Calculated properties

La2Sn2O7 (lanthanum stannate) (Fd-3m, no. 227), [110] axis strained by +3%, remaining dimensions unchanged by HSEsol => calculated minimum direct band gap 4.026 eV; vs measured: unstrained La2Sn2O7 (pyrochlore, Fd-3m): band gap = 4.5 eV
Cd3SeTe2 (I-4m2) by HSE => calculated minimum direct band gap 1.441 eV
InSiO3 (P-31m, no. 162), [1-100] axis strained by -3%, remaining dimensions unchanged by TPSSh => calculated minimum direct band gap 3.468 eV
PdPtSe2O6 (P-1) by rSCAN => calculated minimum direct band gap 1.570 eV
BaSrYNbO6 (I-4, no. 82) by DD-PBE0 => calculated minimum direct band gap 5.200 eV
Hg3Zn3Se4Te2 (P3m1, no. 156), +1% (0001) biaxial strain by B3LYP (remark: doubtful: the k-mesh, or the interpolation on it, may be too coarse) => calculated minimum direct band gap 0.352 eV
Sn2BiNbO6 (R3, no. 146), under uniaxial strain of +3% in the [11-20] direction by GW (G0W0@r2SCAN) => calculated minimum direct band gap 3.759 eV
Ca3HfSnO7 (I4mm, no. 107) by WC => calculated minimum direct band gap 3.384 eV
B2SbAs (Cm, no. 8), [100] axis strained by +3%, remaining dimensions unchanged by HSE => calculated minimum direct band gap 1.173 eV, directionally averaged hole effective mass (harmonic mean) 0.278 m₀, stress along the uniaxial loading direction (positive for tension) 7.946 GPa
C10H8I2N2Pt (C2/c), at 0.5 GPa by r2SCAN+D3(BJ) => calculated minimum direct band gap 1.782 eV
CdHg3MgSe5 (Imm2, no. 44) by r2SCAN+D4 => calculated minimum direct band gap 0.303 eV
MgTa2S4 (Imm2, no. 44) by TPSSh => calculated minimum direct band gap 0.969 eV